According to LAK on r²SCAN geometries, an In atom (bonded to 4 O; to 5 O without the defect; 2.69 Å from the defect) at an O vacancy holding one H (charge +1; as H on metal; the missing O was bonded to 2 In, 1 Ga and 1 Zn; nearest metals Ga at 1.9 Å, In at 2.3 Å, Zn at 2.5 Å, In at 2.7 Å and In at 3.9 Å) in amorphous In-Ga-Zn oxide (In:Ga:Zn = 4:1:1) (remark: such values missed their lab check, which had only other elements; a learned potential made the glass) has a C_Q(¹¹⁵In) of 275 MHz. According to LAK on r²SCAN geometries, an In atom (bonded to 5 O and 1 H; to 5 O without the defect; 2.29 Å from the defect) at interstitial H (charge -1; as H on metal; nearest metals Ga at 1.5 Å, In at 2.3 Å, Ga at 3.2 Å, In at 3.3 Å and Ga at 3.3 Å) in amorphous oxide of In and Ga in the atomic ratio 1:1 (remark: such values missed their lab check, which had only other elements; a learned potential made the glass; usually not the lowest form at this charge) has a C_Q(¹¹⁵In) of -289 MHz. At the HSE06 on r²SCAN geometries level, an In atom (with a share of the trapped electrons; neighbours O at 2.14, 2.23 and 2.45 Å; H at 1.97 Å; nearest metal In at 3.24 Å; 1.52 Å from the defect) at an O vacancy with one H 3.1 Å away (charge -1; as H on metal; the missing O was bonded to 3 In; the metals nearest to the vacant site are In at 1.5 Å, In at 2.1 Å, In at 2.4 Å, Zn at 2.4 Å and In at 3.6 Å) in amorphous In-Zn oxide (In:Zn = 2:1) (remark: such values missed their lab check, which had only other elements; a learned potential made the glass; it may ionize in a larger cell; metals trap two of the electrons, and in HSE06 such forms are almost never as stable as charge +1; includes a lasting rearrangement of the glass) shows a C_Q(¹¹⁵In) of 191 MHz and an asymmetry parameter η of the electric field gradient tensor of 0.55. According to r²SCAN, an In atom (bonded to 5 O at 2.09 to 2.38 Å) in amorphous oxide of In and Zn in the atomic ratio 1:1 (defect-free, melt-quenched sample 7) (remark: such values missed their lab check, which had only other elements; a learned potential made the glass) has a C_Q(¹¹⁵In) of -194 MHz and an asymmetry parameter η of the electric field gradient tensor of 0.70. According to r²SCAN, an In atom (bonded to 5 O; 3.77 Å from the defect) at interstitial H (charge +1; as a hydroxyl; nearest metals In at 2.7 Å, In at 2.8 Å, Zn at 2.9 Å, Zn at 2.9 Å and Ga at 3.1 Å) in amorphous In-Ga-Zn oxide (In:Ga:Zn = 1:1:2) (remark: such values missed their lab check, which had only other elements; a learned potential made the glass) has a C_Q(¹¹⁵In) of 141 MHz and an asymmetry parameter η of the electric field gradient tensor of 0.64. At the LAK on r²SCAN geometries level, an In atom (bonded to 5 O; 3.33 Å from the defect) at an O vacancy (charge 0; the missing O was bonded to 1 In and 2 Ga; nearest metals In at 1.3 Å, Ga at 1.8 Å, Ga at 2.4 Å, In at 3.3 Å and Zn at 3.5 Å) in In-Ga-Zn oxide (amorphous, 2:3:1 metal atomic ratio) (remark: such values missed their lab check, which had only other elements; a learned potential made the glass; the sign means little, as η is near 1) shows a C_Q(¹¹⁵In) of 187 MHz. At the LAK on r²SCAN geometries level, an In atom (bonded to 6 O; 3.23 Å from the defect) at interstitial H (charge +1; as a hydroxyl; nearest metals In at 2.5 Å, In at 2.6 Å, Ga at 2.9 Å, In at 3.2 Å and In at 3.5 Å) in InGaZnO₄ in a low-density amorphous state at 5.53 g/cm³ (remark: such values missed their lab check, which had only other elements; a learned potential made the glass) shows a C_Q(¹¹⁵In) of 200 MHz. At the r²SCAN level, an In atom (bonded to 5 O; to 6 O without the defect; 3.70 Å from the defect) at interstitial H (charge +1; as a hydroxyl; nearest metals In at 2.6 Å, In at 2.7 Å, In at 2.7 Å, In at 2.9 Å and In at 2.9 Å) in amorphous form of In₂O₃ (remark: such values missed their lab check, which had only other elements; a learned potential made the glass) shows a C_Q(¹¹⁵In) of -155 MHz and an asymmetry parameter η of the electric field gradient tensor of 0.51. According to LAK on r²SCAN geometries, an In atom (bonded to 6 O; 3.65 Å from the defect) at interstitial H (charge -1; as H on metal; nearest metals Zn at 1.6 Å, Zn at 2.4 Å, Zn at 2.4 Å, Zn at 2.7 Å and Zn at 3.2 Å) in amorphous In-Zn oxide (In:Zn = 1:3) (remark: such values missed their lab check, which had only other elements; a learned potential made the glass; usually not the lowest form at this charge; includes a lasting rearrangement of the glass) has a C_Q(¹¹⁵In) of 184 MHz. According to LAK on r²SCAN geometries, an In atom (bonded to 5 O and 1 H; to 5 O without the defect; 1.82 Å from the defect) at interstitial H (charge -1; as H on metal; nearest metals Zn at 1.6 Å, In at 1.8 Å, Zn at 2.4 Å, Zn at 2.9 Å and Zn at 3.1 Å) in amorphous oxide of In and Zn in the atomic ratio 1:2 (remark: such values missed their lab check, which had only other elements; a learned potential made the glass; usually not the lowest form at this charge) has a C_Q(¹¹⁵In) of -280 MHz. At the LAK on r²SCAN geometries level, an In atom (bonded to 6 O; 3.73 Å from the defect) at an O vacancy (charge +2; the missing O was bonded to 1 In and 2 Zn; nearest metals In at 2.2 Å, Zn at 2.3 Å, Zn at 2.5 Å, In at 3.2 Å and In at 3.7 Å) in amorphous oxide of In and Zn in the atomic ratio 5:1 (remark: such values missed their lab check, which had only other elements; a learned potential made the glass) shows a C_Q(¹¹⁵In) of -240 MHz. According to HSE06 on r²SCAN geometries, an In atom (bonded to 5 O; 2.33 Å from the defect) at an O vacancy (charge +2; the missing O was bonded to 2 In and 1 Zn; nearest metals Zn at 2.3 Å, In at 2.3 Å, In at 2.8 Å, In at 3.1 Å and In at 3.2 Å) in In-Ga-Zn oxide (amorphous, 2:1:3 metal atomic ratio) (remark: such values missed their lab check, which had only other elements; a learned potential made the glass; the sign means little, as η is near 1) has a C_Q(¹¹⁵In) of -208 MHz. At the r²SCAN level, an In atom (bonded to 5 O; 3.78 Å from the defect) at interstitial H (charge +1; as a hydroxyl; nearest metals Ga at 2.4 Å, In at 2.6 Å, In at 2.7 Å, Zn at 2.8 Å and In at 3.0 Å) in In-Ga-Zn oxide (amorphous, 3:1:1 metal atomic ratio) (remark: such values missed their lab check, which had only other elements; a learned potential made the glass) shows a C_Q(¹¹⁵In) of -322 MHz and an asymmetry parameter η of the electric field gradient tensor of 0.48. According to r²SCAN, an In atom (bonded to 5 O at 2.06 to 2.33 Å) in amorphous oxide of In and Ga in the atomic ratio 1:5 (defect-free, melt-quenched sample 7) (remark: such values missed their lab check, which had only other elements; a learned potential made the glass) has a C_Q(¹¹⁵In) of 200 MHz and an asymmetry parameter η of the electric field gradient tensor of 0.62. At the LAK on r²SCAN geometries level, an In atom (bonded to 6 O; 2.62 Å from the defect) at interstitial H (charge -1; as a hydroxyl; nearest metals Ga at 2.3 Å, In at 2.4 Å, Ga at 2.6 Å, In at 2.6 Å and In at 3.4 Å) in amorphous oxide of In and Ga in the atomic ratio 3:1 (remark: such values missed their lab check, which had only other elements; a learned potential made the glass; it may ionize in a larger cell; metals trap two of the electrons, and in HSE06 such forms are almost never as stable as charge +1) shows a C_Q(¹¹⁵In) of 183 MHz. According to r²SCAN, an In atom (bonded to 5 O; 3.56 Å from the defect) at interstitial H (charge -1; as H on metal; nearest metals Zn at 1.6 Å, Ga at 1.9 Å, Ga at 3.0 Å, Ga at 3.1 Å and Ga at 3.2 Å) in In-Ga-Zn oxide (amorphous, 1:2:1 metal atomic ratio) (remark: such values missed their lab check, which had only other elements; a learned potential made the glass; usually not the lowest form at this charge) has a C_Q(¹¹⁵In) of 184 MHz and an asymmetry parameter η of the electric field gradient tensor of 0.62. At the HSE06 on r²SCAN geometries level, an In atom (bonded to 6 O; 3.54 Å from the defect) at an O vacancy (charge 0; the missing O was bonded to 2 In, 1 Ga and 1 Zn; nearest metals In at 1.4 Å, Ga at 1.7 Å, In at 2.5 Å, Zn at 2.6 Å and In at 3.5 Å) in In-Ga-Zn oxide (amorphous, 10:1:1 metal atomic ratio) (remark: such values missed their lab check, which had only other elements; a learned potential made the glass) shows a C_Q(¹¹⁵In) of -158 MHz. According to HSE06 on r²SCAN geometries, an In atom (bonded to 5 O; 3.97 Å from the defect) at an O vacancy (charge +2; the missing O was bonded to 3 In and 1 Ga; nearest metals In at 2.4 Å, Ga at 2.5 Å, In at 2.5 Å, In at 2.6 Å and Ga at 3.3 Å) in amorphous oxide of In and Ga in the atomic ratio 2:1 (remark: such values missed their lab check, which had only other elements; a learned potential made the glass; includes a lasting rearrangement of the glass) has a C_Q(¹¹⁵In) of -296 MHz. At the LAK on r²SCAN geometries level, an In atom (bonded to 6 O; 2.74 Å from the defect) at interstitial H (charge -1; as a hydroxyl; nearest metals Ga at 2.4 Å, Ga at 2.5 Å, Zn at 2.5 Å, In at 2.7 Å and In at 2.7 Å) in amorphous In-Ga-Zn oxide (In:Ga:Zn = 3:2:1) (remark: such values missed their lab check, which had only other elements; a learned potential made the glass; it may ionize in a larger cell; metals trap two of the electrons, and in HSE06 such forms are almost never as stable as charge +1) shows a C_Q(¹¹⁵In) of 154 MHz. At the HSE06 on r²SCAN geometries level, an In atom (bonded to 5 O; 3.40 Å from the defect) at interstitial H (charge -1; as a hydroxyl; nearest metals Ga at 2.5 Å, Ga at 2.6 Å, In at 2.9 Å, In at 3.1 Å and Ga at 3.3 Å) in amorphous oxide of In and Ga in the atomic ratio 1:2 (remark: such values missed their lab check, which had only other elements; a learned potential made the glass; it may ionize in a larger cell; metals trap two of the electrons, and in HSE06 such forms are almost never as stable as charge +1) shows a C_Q(¹¹⁵In) of -226 MHz. According to HSE06 on r²SCAN geometries, an In atom (bonded to 5 O; to 6 O without the defect; 3.88 Å from the defect) at an O vacancy (charge +2; the missing O was bonded to 1 In and 2 Ga; nearest metals Ga at 1.7 Å, Ga at 2.2 Å, In at 2.3 Å, Zn at 3.1 Å and In at 3.3 Å) in In-Ga-Zn oxide (amorphous, 2:1:1 metal atomic ratio) (remark: such values missed their lab check, which had only other elements; a learned potential made the glass; includes a lasting rearrangement of the glass; the sign means little, as η is near 1) has a C_Q(¹¹⁵In) of 301 MHz. At the r²SCAN level, an In atom (bonded to 5 O; 3.96 Å from the defect) at interstitial H (charge +1; as a hydroxyl; nearest metals Zn at 2.5 Å, Zn at 2.5 Å, Zn at 2.5 Å, Zn at 2.6 Å and Zn at 2.8 Å) in In-Ga-Zn oxide (amorphous, 5:1:6 metal atomic ratio) (remark: such values missed their lab check, which had only other elements; a learned potential made the glass; includes a lasting rearrangement of the glass; the sign means little, as η is near 1) shows a C_Q(¹¹⁵In) of -168 MHz and an asymmetry parameter η of the electric field gradient tensor of 0.91. At the r²SCAN level, an In atom (bonded to 6 O; 3.96 Å from the defect) at interstitial H (charge +1; as a hydroxyl; nearest metals In at 2.5 Å, Ga at 2.5 Å, In at 2.6 Å, In at 2.7 Å and Zn at 2.8 Å) in amorphous In-Ga-Zn oxide (In:Ga:Zn = 3:1:2) (remark: such values missed their lab check, which had only other elements; a learned potential made the glass) shows a C_Q(¹¹⁵In) of -265 MHz and an asymmetry parameter η of the electric field gradient tensor of 0.46. According to HSE06 on r²SCAN geometries, an In atom (bonded to 5 O; 3.79 Å from the defect) at an O vacancy holding one H (charge -1; as H on metal; the missing O was bonded to 2 In and 1 Ga; nearest metals In at 1.8 Å, In at 1.8 Å, Ga at 2.1 Å, In at 3.1 Å and Ga at 3.2 Å) in amorphous In-Ga-Zn oxide (In:Ga:Zn = 4:2:3) (remark: such values missed their lab check, which had only other elements; a learned potential made the glass; it may ionize in a larger cell; metals trap two of the electrons, and in HSE06 such forms are almost never as stable as charge +1) has a C_Q(¹¹⁵In) of -302 MHz.